r²SCAN with HSE06 band edges gives the H interstitial (H_i) in Wadsley–Roth Nb9O21(PO4) (space group I-4) (in the growth that favours it most) (remark: further charges may be stable; By its imaginary polar vibration the perfect crystal would distort at 0 K, and these numbers are for the undistorted form) a formation energy in the +1 charge state with the Fermi level at the valence band maximum of -2.58 eV and a formation energy in the -1 charge state with the Fermi level at the valence band maximum of 5.25 eV.
r²SCAN+rVV10 with HSE06 band edges gives N on Te's site in AgAl3As2Te2 (space group P-4m2) (in the growth that favours it most) a formation energy in the 0 charge state with the Fermi level at the valence band maximum of 3.00 eV and a formation energy in the -1 charge state with the Fermi level at the valence band maximum of 3.10 eV.